Calculated properties

We ran DFT (LDA) on ordered SrZr0.5Hf0.5O3 in P4/mbm (remark: doubtful: it includes the strain energy of another functional's geometry) and found that its formation energy is -3.90 eV atom⁻¹.

When W2Mo2Ge3Si5 in Pm is calculated with MACE-MPA-0 (machine-learned potential), the formation energy is -0.27 eV atom⁻¹.

When AlSb in F-43m is calculated with DFT (r2SCAN), the formation energy is -0.26 eV atom⁻¹. When it is measured, the formation enthalpy is -50.2 kJ/mol, or -0.26 eV/atom.

When Sc2Ge2O5 in P-3m1 is calculated with r2SCAN+rVV10, the formation energy is -2.32 eV atom⁻¹.

When BiSeCl in Pnma is calculated with PBE+D3(BJ), the formation energy is -0.72 eV atom⁻¹.

We ran DFT-PBE on ordered Cd0.2Hg0.8S in I-4m2 and found that its formation energy is -0.23 eV atom⁻¹.

When Pb3SnO4 in I4mm is calculated with rev-vdW-DF2, the formation energy is -1.31 eV atom⁻¹.

When ScSn2 in Fd-3m is calculated with RPBE (remark: doubtful: it includes the strain energy of another functional's geometry), the formation energy is 0.05 eV atom⁻¹.

We ran DFT (r2SCAN) on TiSiO4 in Cmmm and found that its formation energy is -3.04 eV atom⁻¹.

We ran SevenNet-0+D3(BJ) (machine-learned potential) on BaSrF4 in Fd-3m and found that its formation energy is -3.95 eV atom⁻¹.

When BiMnO2F2 in C2/c is calculated with PBE+U, the formation energy is -2.29 eV atom⁻¹.

When Ga2NP in P3m1 is calculated with DFT (LDA), the formation energy is -0.35 eV atom⁻¹.